{"compound": "diamond cubic silicon", "system": "iron substitutional, charge +1, spin 3/2, about Cs symmetry, nucleus: Si with 4 Si at 2.36 to 2.37 Å, 5.98 Å from the atom with the most spin, mean of 2 alike", "method": "HSE06", "remark": "not fully relaxed; may be spin-contaminated; not a gapped ground state in this method; sensitive to the k-mesh", "atomic spin population (Voronoi partitioning) [electrons]": -0.019, "l = 0 projected spin population in the atom's PAW sphere [electrons]": -0.001, "p-orbital spin population in the atom's PAW sphere [electrons]": -0.008}